Computed values

When yttrium on the gallium site in InGaZnO4 (P2/m) (Ga and Zn ordered in rows, charge 0, atom: O with 1 Ga at 1.86 Å, 2 Zn at 1.95 to 2.29 Å and 1 Y at 2.14 Å, 2.1 Å from the defect) is calculated with HSE06 ΔSCF on r2SCAN geometries (remark: such values missed their lab check), the O 1s core-level shift relative to the same site in the perfect crystal is -0.31 eV and the O 1s XPS chemical shift vs. the mean of all oxygen sites in the defect-free crystal is -0.04 eV.